First-principles data

| Crystal | Case | Functional | Remark | Result |
|---|---|---|---|---|
| amorphous WO3 | reaction W-O + H2S → W-SH + H-O of one molecule with one W-O bond, at one 1.94 Å bond picked for a low transition state, with the attacked W bonded to 5 O, and the leaving O to 2 W at an angle of 105° to the bond | PBE0-D3(BJ) on r²SCAN+rVV10 geometries | a learned potential made the glass; its cells are open ones, with large voids; the attacked bond doesn't fully break | calculated Eg(Γ) at the transition state 3.82 eV; calculated supercell band gap at Γ in the product state 3.12 eV |
| vitreous La2O3 | reaction La-O + H2 → La-H + H-O of one molecule with one La-O bond, one scissile bond of 2.39 Å chosen for a low-energy transition state and product, 6 O around the attacked La, 3 La around the leaving O at 105° and 106° to the scissile bond | r²SCAN+rVV10 | a learned potential made the glass; the attacked bond doesn't fully break | calculated Eg(Γ) at the transition state 3.83 eV; calculated supercell band gap at Γ in the product state 3.88 eV |
| amorphous Zr2Al2O7 | reaction Al-O + H2 → Al-H + H-O of one molecule with one Al-O bond, at one 1.81 Å bond picked for a low transition state, with the attacked Al bonded to 5 O, and the leaving O to 1 Al and 2 Zr at angles of 101° and 125° to the bond | PBE0-D3(BJ) on r²SCAN+rVV10 geometries | a learned potential made the glass; the attacked bond doesn't fully break | calculated Eg(Γ) at the transition state 5.20 eV; calculated supercell band gap at Γ in the product state 5.04 eV |
| organosilicate glass (SiCOH) with CH2 as a quarter of its bridges (modelled as Si32C16O48H32) | reaction Si-C + HBr → Si-Br + H-C of one molecule with one Si-C bond, at one 1.84 Å bond picked as typical, with the attacked Si bonded to 3 O and 1 C, and the leaving C to 2 H and 2 Si at angles of 110°, 110° and 110° to the bond | PBE0-D3(BJ) on r²SCAN+rVV10 geometries | the glass is a bond-switching model | calculated band gap at Γ of the host cell before the molecule is added 7.01 eV; calculated cell bandgap at the Γ point with the molecule adjacent, prior to reaction 7.08 eV; calculated Eg(Γ) at the transition state 4.61 eV; calculated supercell band gap at Γ in the product state 6.84 eV |
| vitreous Hf2Si2O5N2 | reaction Si-O + HCl → Si-Cl + H-O of one molecule with one Si-O bond, at a 1.62 Å scissile bond chosen as representative, where the attacked silicon has 4 O ligands and the leaving oxygen binds 1 Si and 2 Hf at 125° and 126° to the bond | PBE0-D3(BJ) on r²SCAN+rVV10 geometries | a learned potential made the glass | calculated band gap at Γ of the host cell before the molecule is added 5.32 eV |
| vitreous GeS2 | reaction S-S + HCl → S-Cl + H-S of one molecule with one S-S bond, at a representative 2.06 Å bond whose attacked S binds 1 S and 1 Ge and whose leaving S binds 1 S and 1 Ge at 95° to the bond | r²SCAN+rVV10 | a learned potential made the glass; the highest of 2 saddles | calculated Eg(Γ) at the transition state 1.83 eV |
| vitreous As2Se3 | reaction As-Se + HF → As-F + H-Se of one molecule with one As-Se bond, attack on the As of an AsSe3 unit at one 2.41 Å bond chosen for a low saddle point, leaving Se shared by 2 As with a bridging angle of 89° | PBE0-D3(BJ) on r²SCAN+rVV10 geometries | a learned potential made the glass | calculated band gap at Γ of the host cell before the molecule is added 2.62 eV; calculated cell bandgap at the Γ point with the molecule adjacent, prior to reaction 2.62 eV; calculated Eg(Γ) at the transition state 2.51 eV; calculated supercell band gap at Γ in the product state 2.60 eV |
| amorphous SiOCN with 11% H (modelled as Si40O40N18C10H14) | reaction Si-C + HBr → Si-Br + H-C of one molecule with one Si-C bond, at one 1.84 Å bond picked as typical, with the attacked Si bonded to 1 O and 3 C, and the leaving C to 2 H and 2 Si at angles of 105°, 109° and 114° to the bond | PBE0-D3(BJ) on r²SCAN+rVV10 geometries | the glass is a bond-switching model | calculated band gap at Γ of the host cell before the molecule is added 6.46 eV; calculated cell bandgap at the Γ point with the molecule adjacent, prior to reaction 6.47 eV; calculated supercell band gap at Γ in the product state 6.33 eV |
| hydrogenated a-SiC containing 42 atom % H (Si40C44H60 supercell) | reaction Si-CH3 + CH3OH → Si-OCH3 + CH4 of one molecule with one Si-CH3 bond, one scissile bond of 1.85 Å picked for a low-energy TS, attacked Si centre bearing 4 C, departing C bearing 3 H and 1 Si at 105°, 111° and 116° to the scissile bond | r²SCAN+rVV10 | the glass is a bond-switching model | calculated band gap at Γ of the host cell before the molecule is added 3.16 eV; calculated cell bandgap at the Γ point with the molecule adjacent, prior to reaction 3.17 eV; calculated Eg(Γ) at the transition state 3.14 eV; calculated supercell band gap at Γ in the product state 3.14 eV |
| vitreous GeSe | reaction Ge-Se + HF → Ge-F + H-Se of one molecule with one Ge-Se bond, cleavage of one 2.37 Å bond selected for a low-lying TS, attacked Ge coordinated to 2 Se and 2 Ge, departing Se to 2 Ge, bond angle 113° at that Se | r²SCAN+rVV10 | a learned potential made the glass; the attacked bond doesn't fully break | calculated supercell band gap at Γ in the product state 0.98 eV |
| vitreous HfSiO4 | reaction Hf-O + H2S → Hf-SH + H-O of one molecule with one Hf-O bond, for one 2.07 Å Hf–O linkage taken as typical, its attacked Hf having 6 bonds to O and its outgoing O having 1 to Si and 2 to Hf, at 100° and 141° to the linkage | PBE0-D3(BJ) on r²SCAN+rVV10 geometries | a learned potential made the glass; the attacked bond doesn't fully break | calculated Eg(Γ) at the transition state 5.06 eV; calculated supercell band gap at Γ in the product state 6.08 eV |
| amorphous In2O3 | reaction In-O + CH3OH → In-OCH3 + H-O of one molecule with one In-O bond, at one 2.23 Å bond picked for a low transition state, with the attacked In bonded to 5 O, and the leaving O to 4 In at angles of 95°, 109° and 111° to the bond | PBE0-D3(BJ) on r²SCAN+rVV10 geometries | a learned potential made the glass | calculated band gap at Γ of the host cell before the molecule is added 2.79 eV |
| borosilicate glass with a 4:15 molar ratio of boron to silicon (model composition Si30B8O72) | reaction B-O + HCl → B-Cl + H-O of one molecule with one B-O bond, at one 1.36 Å bond between the attacked B (bonded to 3 O) and the leaving O (bonded to 1 B and 1 Si, bond angle 138°), selected for its low transition state | PBE0-D3(BJ) on r²SCAN+rVV10 geometries | the glass is a bond-switching model | calculated band gap at Γ of the host cell before the molecule is added 8.28 eV; calculated cell bandgap at the Γ point with the molecule adjacent, prior to reaction 8.20 eV |
| H-free amorphous silicon oxycarbide with 9 at.% C (Si42C10O64 model) | reaction Si-O + CH3OH → Si-OCH3 + H-O of one molecule with one Si-O bond, at a typical Si–O–Si linkage of 129°, breaking bond 1.66 Å, target Si bonded to 3 O and 1 C, leaving O to 2 Si | PBE0-D3(BJ) on r²SCAN+rVV10 geometries | the glass is a bond-switching model | calculated band gap at Γ of the host cell before the molecule is added 7.16 eV; calculated cell bandgap at the Γ point with the molecule adjacent, prior to reaction 6.94 eV; calculated Eg(Γ) at the transition state 7.22 eV; calculated supercell band gap at Γ in the product state 7.24 eV |
| amorphous SnO2 | reaction Sn-O + CH3OH → Sn-OCH3 + H-O of one molecule with one Sn-O bond, at one 1.93 Å bond picked for a low transition state, with the attacked Sn bonded to 5 O, and the leaving O to 2 Sn at an angle of 141° to the bond | r²SCAN+rVV10 | a learned potential made the glass | calculated band gap at Γ of the host cell before the molecule is added 1.26 eV; calculated cell bandgap at the Γ point with the molecule adjacent, prior to reaction 1.44 eV |
| vitreous SrTiO3 | reaction Sr-O + HCl → Sr-Cl + H-O of one molecule with one Sr-O bond, one scissile bond of 2.66 Å picked for a low-energy TS, attacked Sr centre bearing 7 O, departing O bearing 1 Ti and 3 Sr at 81°, 107° and 136° to the scissile bond | PBE0-D3(BJ) on r²SCAN+rVV10 geometries | a learned potential made the glass | calculated band gap at Γ of the host cell before the molecule is added 5.25 eV |